DFT results

When a-Ge20Si14Sb20Te46 is calculated with r²SCAN+rVV10 (remark: a learned potential made the glass), the mean Z*_Ge is 1.55 e, the mean Z*_Sb is 1.39 e, the mean Z*_Si is 1.31 e and the mean Z*_Te is -1.69 e.

We ran r²SCAN+rVV10 on amorphous Nb2O5 (remark: a learned potential made the glass; the cells have voids) and found that its mean Z*_Nb is 6.33 e and its mean Z*_O is -2.53 e.

We ran r²SCAN+rVV10 on a-(In2O3)0.716(Ga2O3)0.119(HfO2)0.165 (remark: a learned potential made the glass) and found that its mean Z*_Ga is 2.94 e, its mean Z*_Hf is 4.84 e, its mean Z*_In is 3.29 e and its mean Z*_O is -2.19 e.

When a-(In2O3)0.83(Al2O3)0.057(SiO2)0.113 is calculated with r²SCAN+rVV10 (remark: a learned potential made the glass), the mean Z*_Al is 2.86 e, the mean Z*_In is 3.24 e, the mean Z*_O is -2.11 e and the mean Z*_Si is 3.23 e.

When a-Al0.55B0.26Si0.19O1.478N0.078 is calculated with r²SCAN+rVV10 (remark: a learned potential made the glass), the mean Z*_Al is 2.78 e, the mean Z*_B is 2.16 e, the mean Z*_N is -1.99 e, the mean Z*_O is -1.72 e and the mean Z*_Si is 3.15 e.

We ran r²SCAN+rVV10 on a-(In2O3)0.624(WO3)0.291(Al2O3)0.085 (remark: a learned potential made the glass) and found that its mean Z*_Al is 2.82 e, its mean Z*_In is 3.37 e, its mean Z*_O is -2.09 e and its mean Z*_W is 5.46 e.

When amorphous Si51B27Ca22 oxide is calculated with r²SCAN+rVV10 (remark: a learned potential made the glass), the mean Z*_B is 2.13 e, the mean Z*_Ca is 2.35 e, the mean Z*_O is -1.66 e and the mean Z*_Si is 3.20 e.

We ran r²SCAN+rVV10 on a-(ZrO2)0.79(ZnO)0.133(Nb2O5)0.026(TeO2)0.051 (remark: a learned potential made the glass) and found that its mean Z*_Nb is 5.79 e, its mean Z*_O is -2.53 e, its mean Z*_Te is 4.28 e, its mean Z*_Zn is 2.29 e and its mean Z*_Zr is 5.20 e.